a bilayer of MoSiGeN4 (N-Ge-N-Mo-N-Si-N from the bottom) on MoSiGeN4 (N-Si-N-Mo-N-Ge-N from the bottom) in AbBcBbA CbBaBbC stacking, sites lettered from the bottom, anions in capitals; rev-vdW-DF2 (remark: not checked against measurements); energy relative to AbBcBbA BaAcAaB stacking: 30.24 meV per unit cell; interlayer spacing between the facing atomic planes: 2.986 Å; interlayer shear mode of rigid layers: 10.4 cm-1; interlayer breathing mode of rigid layers: 27.0 cm-1